{"compound": "monoclinic As2Se3", "space_group": "P21/c", "system": "interstitial Au", "method": "hybrid DFT (HSE06)", "shortest Au–Se separation, defect charge +3 [angstrom]": 2.52, "shortest Au–As separation, defect charge +1 [angstrom]": 2.43, "shortest Au–As separation, defect charge -1 [angstrom]": 2.44}